| Compound | Case | Functional | Remark | Minimum Br–Cu bond distance to the substrate [Å] | Maximum Br–Cu bond distance to the substrate [Å] | Height along the surface normal, measured from the adsorbate-free slab's topmost heavy atom [Å] |
|---|---|---|---|---|---|---|
| pristine Cu(111) | Br atom (bonded to 3 Cu of the surface) of reacted HBr (split into Br (on Cu) and H (on Cu)), 1.14 nm⁻² coverage | r2SCAN+rVV10 | other products may be lower | 2.49 | 2.51 | 2.0 |